When the gas-phase reaction CHF3 → CHF2 + F is calculated with ωB97M-V//PBE0-D3(BJ), the bond dissociation enthalpy at 298 K is 530.1 kJ mol⁻¹, the Δ_rG (298 K, 1 bar) is 484 kJ mol⁻¹, the Δ_rG (500 K, 1 bar) is 452 kJ mol⁻¹ and the Δ_rG (700 K, 1 bar) is 420 kJ mol⁻¹. We ran r2SCAN+rVV10 on the reaction NH3(g) + H* → NH2* + H2(g) (exchange with a surface group; the molecule's H atom bonds to the surface group's H atom, and the rest of the molecule stays on the surface) at a surface Ga atom on otherwise bare GaN(10-10) (surface supercell of 1.32 nm²) and found that its ZPE contribution to the surface reaction barrier E_a, referenced to the adsorbed reactant is -0.18 eV, its change in the transition-state energy on including ZPE, versus separated reactants is -0.05 eV, its zero-point correction to E_ads before reaction is 0.12 eV and its zero-point correction to ΔE_rxn, from the separated reactants to the separated products is -0.13 eV. When Ti on Hf's site next to interstitial H in monoclinic HfO2 (space group P21/c) (in its lowest form at each charge) is calculated with DD-r2SCAN (remark: the pair may not be bound; not checked against measurements), the relaxation volume ΔV_rel of the -2 charge state, Fermi energy at the valence band edge is 4.2 Å^3 and the V_rel (q = -2, E_F = CBM) is 1.7 Å^3. When single S adsorbate per surface cell on the Si-terminated (111) surface of fluorite CoSi2 (cleavage plane chosen to leave the surface layer 0.77 Å above the adjacent (Co) layer, 147 Å² in-plane cell) is calculated with PBEsol + Boltzmann transport (remark: the same calculation in r2SCAN missed its lab check on pure metals), the 1 - p (0 for a specular surface) is 0.582, the surface-scattering contribution to the resistivity–thickness product per surface, thick-film limit is 10.82 μΩ cm nm, the σ_d (diffuse scattering, per defect) is 36.4 Å² and the increase in ρt over the clean surface, normalized to 1 defect per nm² is 6.77 μΩ cm nm. We ran rev-vdW-DF2//r2SCAN+rVV10 on the etch step CHF3(g) → CHF2 (on 1 Au) + F (on 2 Au) (CHF3 breaking its C-F bond) on bare Au(111) (1.16 nm² cell) (remark: not checked against measurements) and found that its ΔE_ads before reaction (negative if bound) is -0.14 eV and its reaction energy relative to the separated reactants is 1.45 eV. We ran ωB97M-V//ωB97X-D3(BJ) on the gas-phase unimolecular decomposition of the SiH2F cation to SiH2 + F⁺ (remark: not checked against measurements) and found that its reaction energy for dissociation at 0 K is 14.73 eV. We ran PBE0-D3(BJ) on gaseous SiF4(OMe2) and found that its μ is 2.59 D, its energy of the highest-lying occupied molecular orbital is -8.05 eV, its computed HOMO-LUMO energy gap is 7.74 eV, its zero-point vibrational correction is 246.8 kJ mol⁻¹, its S°(298 K) is 423 J/(mol K) and its harmonic frequency of the strongest IR band is 956 cm-1. We ran transition-state theory on rev-vdW-DF2//r2SCAN+rVV10 on hexanethiol adsorbed on TiN(100) (clean surface) (in-plane cell area 1.16 nm², pressure of the gas 10 Pa) (remark: not checked against measurements; crowded by its periodic images) and found that its log10 of the equilibrium fractional coverage by the intact molecule at 250 °C, ignoring reactions is -4.2.